{"formula": "amorphous In-Ga-Zn oxide (In:Ga:Zn = 10:1:1)", "case": "O atom (bonded to 2 In and 1 Zn; 3.24 Å from the defect) at an O vacancy holding one H (charge -1; as H on metal; the missing O was bonded to 4 In; nearest metals In at 2.0 Å, In at 2.0 Å, In at 2.5 Å, In at 2.5 Å and Zn at 3.4 Å)", "xc": "LAK on r²SCAN geometries", "remark": "such values missed their lab check; a learned potential made the glass; it may ionize in a larger cell; metals trap two of the electrons, and in HSE06 such forms are almost never as stable as charge +1", "¹⁷O quadrupolar coupling constant C_Q [MHz]": 3.66}
{"formula": "a-In–Ga–Zn–O with cation ratio In:Ga:Zn = 3:2:1", "case": "O atom (bonded to 1 In and 2 Ga at 1.83 to 2.11 Å), quenched structure 5, no defects", "xc": "LAK on r²SCAN geometries", "remark": "such values missed their lab check; a learned potential made the glass", "¹⁷O quadrupolar coupling constant C_Q [MHz]": 4.49}
{"formula": "amorphous Ga₂O₃ (a-Ga₂O₃)", "case": "O atom (bonded to 3 Ga; 2.79 Å from the defect) (the lower in coupling of 2 such) at an O vacancy holding one H (charge +1; as H on metal; the missing O was bonded to 3 Ga; nearest metals Ga at 1.9 Å, Ga at 2.2 Å, Ga at 2.2 Å, Ga at 3.2 Å and Ga at 3.4 Å)", "xc": "r2SCAN", "remark": "such values missed their lab check; a learned potential made the glass", "¹⁷O quadrupolar coupling constant C_Q [MHz]": 4.63, "asymmetry ηQ of the quadrupole coupling tensor": 0.58}
{"formula": "amorphous ternary oxide containing indium and zinc in a mole ratio of 1 to 5", "case": "O atom (bonded to 1 In and 3 Zn; 2.96 Å from the defect) at an O vacancy (charge 0; the missing O was bonded to 2 In and 2 Zn; nearest metals In at 1.7 Å, Zn at 1.9 Å, Zn at 2.1 Å, In at 2.9 Å and Zn at 3.2 Å)", "xc": "r2SCAN", "remark": "such values missed their lab check; a learned potential made the glass; it may ionize in a larger cell", "¹⁷O quadrupolar coupling constant C_Q [MHz]": -3.28, "asymmetry ηQ of the quadrupole coupling tensor": 0.71}
{"formula": "a-In–Ga–Zn–O with cation ratio In:Ga:Zn = 1:1:2", "case": "O atom (bonded to 1 In and 3 Zn; 3.11 Å from the defect) at an O vacancy holding two H (charge +2; as one H on metal and a hydroxyl; the missing O was bonded to 1 In, 1 Ga and 2 Zn; nearest metals Zn at 2.0 Å, Zn at 2.0 Å, In at 2.2 Å, Ga at 2.4 Å and Zn at 3.4 Å)", "xc": "LAK on r²SCAN geometries", "remark": "such values missed their lab check; a learned potential made the glass", "¹⁷O quadrupolar coupling constant C_Q [MHz]": 3.98}
{"formula": "a-In–Ga–Zn–O with cation ratio In:Ga:Zn = 4:1:1", "case": "O atom (bonded to 4 In; 2.58 Å from the defect) at an O vacancy holding one H (charge +1; as H on metal; the missing O was bonded to 4 In; nearest metals In at 2.1 Å, In at 2.2 Å, In at 2.3 Å, In at 2.8 Å and In at 3.8 Å)", "xc": "r2SCAN", "remark": "such values missed their lab check; a learned potential made the glass", "¹⁷O quadrupolar coupling constant C_Q [MHz]": 0.96, "asymmetry ηQ of the quadrupole coupling tensor": 0.55}
{"formula": "a-In–Ga–Zn–O with cation ratio In:Ga:Zn = 2:1:3", "case": "O atom (bonded to 1 In, 1 Ga and 1 Zn at 1.87 to 2.12 Å), quenched structure 4, no defects", "xc": "r²SCAN with semicore states", "remark": "such values missed their lab check; a learned potential made the glass", "¹⁷O quadrupolar coupling constant C_Q [MHz]": 5.74}
{"formula": "amorphous ternary oxide containing gallium and zinc in a mole ratio of 5 to 1", "case": "O atom (bonded to 3 Ga at 1.89 to 1.94 Å) (the lower in coupling of 2 such), quenched structure 6, no defects", "xc": "r²SCAN with semicore states", "remark": "such values missed their lab check; a learned potential made the glass", "¹⁷O quadrupolar coupling constant C_Q [MHz]": 4.51}
{"formula": "amorphous ternary oxide containing indium and gallium in a mole ratio of 2 to 1", "case": "O atom (bonded to 2 In and 2 Ga at 1.97 to 2.38 Å), quenched structure 8, no defects", "xc": "LAK on r²SCAN geometries", "remark": "such values missed their lab check; a learned potential made the glass", "¹⁷O quadrupolar coupling constant C_Q [MHz]": 2.97}
{"formula": "a-In–Ga–Zn–O with cation ratio In:Ga:Zn = 1:4:1", "case": "O atom (bonded to 1 In and 2 Ga at 1.84 to 2.11 Å), quenched structure 4, no defects", "xc": "LAK on r²SCAN geometries", "remark": "such values missed their lab check; a learned potential made the glass", "¹⁷O quadrupolar coupling constant C_Q [MHz]": 5.81}
{"formula": "amorphous ternary oxide containing gallium and zinc in a mole ratio of 1 to 2", "case": "O atom (bonded to 1 Ga and 2 Zn; 3.50 Å from the defect) at interstitial H (charge -1; as H on metal; nearest metals Ga at 1.6 Å, Ga at 2.4 Å, Zn at 3.0 Å, Zn at 3.2 Å and Zn at 3.3 Å)", "xc": "r2SCAN", "remark": "such values missed their lab check; a learned potential made the glass; usually not the lowest form at this charge; includes a lasting rearrangement of the glass; the sign means little, as η is near 1", "¹⁷O quadrupolar coupling constant C_Q [MHz]": -4.19, "asymmetry ηQ of the quadrupole coupling tensor": 0.97}
{"formula": "amorphous In-Ga-Zn oxide (In:Ga:Zn = 3:1:1)", "case": "O atom (bonded to 1 In, 1 Ga and 1 Zn at 1.82 to 2.13 Å), defect-free, quenched sample 8", "xc": "r²SCAN with semicore states", "remark": "such values missed their lab check; a learned potential made the glass", "¹⁷O quadrupolar coupling constant C_Q [MHz]": 4.40}